{"formula": "NbMn", "sg": "Pm3̄m", "xc": "r²SCAN", "theoretical density [g/cm³]": 8.639, "mean nearest-neighbor separation [Å]": 2.643, "a-axis lattice constant [Å]": 3.052, "⟨d⟩ from the Nb site to its 8 NNs [Å]": 2.643}
{"formula": "NaS₂F₂", "sg": "C2/m", "xc": "r²SCAN", "theoretical density [g/cm³]": 2.539, "mean nearest-neighbor separation [Å]": 2.028, "a-axis lattice constant [Å]": 6.658, "b-axis length [Å]": 3.155, "c lattice constant [Å]": 8.402, "cell angle beta (conventional cell) [deg]": 112.0}
{"formula": "Si2GeC", "sg": "Cm", "xc": "HSE06", "theoretical density [g/cm³]": 3.931, "mean nearest-neighbor separation [Å]": 2.028, "a-axis lattice constant [Å]": 6.021, "b-axis length [Å]": 10.41, "c lattice constant [Å]": 5.695, "cell angle beta (conventional cell) [deg]": 90.04}
{"formula": "YSc₅C₄", "sg": "C2/m", "xc": "r²SCAN", "theoretical density [g/cm³]": 3.438, "mean nearest-neighbor separation [Å]": 2.265, "a-axis lattice constant [Å]": 18.18, "b-axis length [Å]": 3.420, "c lattice constant [Å]": 5.936, "cell angle beta (conventional cell) [deg]": 108.7}
{"formula": "Cs2Ag2SeTe", "sg": "P4mm", "xc": "r²SCAN", "theoretical density [g/cm³]": 5.708, "mean nearest-neighbor separation [Å]": 3.148, "a-axis lattice constant [Å]": 4.886, "c lattice constant [Å]": 8.384, "⟨d⟩ from the Ag site to its 4 NNs [Å]": 2.885}
{"formula": "MoPdZn₂", "sg": "P4/mmm", "xc": "r²SCAN", "theoretical density [g/cm³]": 9.687, "mean nearest-neighbor separation [Å]": 2.666, "a-axis lattice constant [Å]": 2.749, "c lattice constant [Å]": 7.557, "⟨d⟩ from the Mo site to its 12 NNs [Å]": 2.773}
{"formula": "LaAlTa₂O₈", "sg": "P2/m", "xc": "r²SCAN", "theoretical density [g/cm³]": 7.380, "mean nearest-neighbor separation [Å]": 1.979, "a-axis lattice constant [Å]": 4.699, "b-axis length [Å]": 3.142, "c lattice constant [Å]": 9.994, "cell angle beta (conventional cell) [deg]": 90.33}
{"formula": "CaNiCu", "sg": "Imma", "xc": "r²SCAN", "theoretical density [g/cm³]": 5.670, "mean nearest-neighbor separation [Å]": 2.697, "a-axis lattice constant [Å]": 5.074, "b-axis length [Å]": 5.180, "c lattice constant [Å]": 7.236, "⟨d⟩ from the Cu site to its 12 NNs [Å]": 2.784}
{"formula": "Au₂HgSnSSe₃", "sg": "Cm", "xc": "GGA-PBEsol", "theoretical density [g/cm³]": 7.909, "a-axis lattice constant [Å]": 8.461, "b-axis length [Å]": 8.391, "c lattice constant [Å]": 7.166, "cell angle beta (conventional cell) [deg]": 125.8, "⟨d⟩ from the Au site to its 4 NNs [Å]": 2.584}
{"formula": "ordered AlAs₀.₇₅Sb₀.₂₅", "sg": "Amm2", "xc": "r²SCAN", "theoretical density [g/cm³]": 3.857, "mean nearest-neighbor separation [Å]": 2.486, "a-axis lattice constant [Å]": 4.109, "b-axis length [Å]": 8.217, "c lattice constant [Å]": 11.59, "⟨d⟩ from the Al site to its 4 NNs [Å]": 2.515}
{"formula": "TaNb₂HfC₄", "sg": "P3m1", "xc": "r²SCAN", "theoretical density [g/cm³]": 9.030, "mean nearest-neighbor separation [Å]": 2.109, "a-axis lattice constant [Å]": 3.685, "c lattice constant [Å]": 9.278, "⟨d⟩ from the Hf site to its 4 NNs [Å]": 2.196}
{"formula": "Ag₂ZnGeS₄", "sg": "I4̄2m", "xc": "r²SCAN", "theoretical density [g/cm³]": 4.666, "mean nearest-neighbor separation [Å]": 2.330, "a-axis lattice constant [Å]": 5.321, "c lattice constant [Å]": 12.12, "⟨d⟩ from the S site to its 4 NNs [Å]": 2.421, "observed": "a = 5.746, c = 10.332 Å (Cu2FeSnS4 type, powder XRD); Ag2ZnGeS4 (tetragonal): density = 4.6799 g/cm³ (calculated from X-ray cell)"}